crystal; space group; case; method; remark; result; measured
Co2Ni4Pt3; C2/m; -; r2SCAN; -; average volume per atom 12.5 Å^3/atom; -
InSb (indium antimonide); -; +1% axial strain in the [110] direction; PBEsol; -; "softest optical mode frequency at q = 0 (negative if unstable) 171.8 cm-1; isotropic average of the lattice thermal conductivity tensor at 300 K 13.63 W/m-K; direction-averaged lattice contribution to the thermal conductivity at 300 K with every element isotopically pure 13.71 W/m-K"; unstrained InSb (F-43m): thermal conductivity = 16 W/(m K) (300 K, lattice part)
MnSn2; I4/mcm; -; rev-vdW-DF2; -; "near-Fermi-level density of states (DOS, window half-width ≈ 0.4 eV) 0.651 states/eV per atom; spin polarization around the Fermi energy -27.00 %; largest atomic spin magnetic moment 2.192 μ_B"; ordered moment = 2.3 μB (tetragonal, for Mn, neutron diffraction)
Bi2In2S5O; P1, No. 1; -2.25% biaxial strain parallel to (010); PBEsol; without LO-TO splitting; maximum zone-center phonon frequency (no LO-TO splitting) 470 cm-1; -
Pd3Au; Pmm2; -; HSE06; doubtful: it includes the strain energy of another functional's geometry; heat of formation -0.03 eV per atom; -
Li4RaSb2; R-3m; -; PET-MAD-S 1.6 (machine-learned potential); -; softest optical mode frequency at q = 0 (negative if unstable) 45.10 cm-1; -
YRhC2; Amm2, No. 38; +1% axial strain in the [010] direction; r2SCAN; -; average volume per atom 13.4 Å^3/atom; -
NaAg3ZrSe4; P-43m; -; SCAN; -; electron band mass 0.28 m0; -
CdScSe2; P4/mmm, No. 123; -; PET-OMat-S (machine-learned potential); -; average volume per atom 22.7 Å^3/atom; -
Ga4NP2As; R3m, No. 160; at p = 6 GPa; TM; doubtful: the cell isn't fully relaxed; near-Fermi-level density of states (DOS, window half-width ≈ 0.2 eV) 0.053 states/eV per atom; -
ZnZr3; P6_3/mmc, No. 194; -; HSE06; -; calculated VBM–CBM gap 0.00 eV; -
LaPdCu2; R3m, No. 160; -; BLYP; -; heat of formation -0.49 eV per atom; -
BAlAs2; Pmm2; -1.5% biaxial strain in the (001) plane; PET-OMat-S+D3(BJ) (machine-learned potential); -; average volume per atom 17.5 Å^3/atom; -
NbRuSi; P-6m2, No. 187; +1% biaxial strain parallel to (10-10); r2SCAN; -; calculated VBM–CBM gap 0.00 eV; unstrained NbRuSi (TiFeSi type, oI36, Ima2): band gap = 0 eV (a metal, no gap)
quaternary Heusler MnCoNiSn; -; -0.5% biaxial strain parallel to (001); PBEsol; -; "near-Fermi-level density of states (DOS, window half-width ≈ 0.2 eV) 0.867 states/eV per atom; mean magnitude of the group velocity on the Fermi surface 3.229 10⁵ m/s; spin polarization around the Fermi energy -44.96 %; largest atomic spin magnetic moment 3.387 μ_B; energy relative to the unstrained structure -0.242 meV/atom; direction-averaged in-plane stress σip (positive for tension) 0.405 GPa"; -
Ta2Ru; I4/mmm; -; rMS-RPBEl; -; average volume per atom 16.4 Å^3/atom; -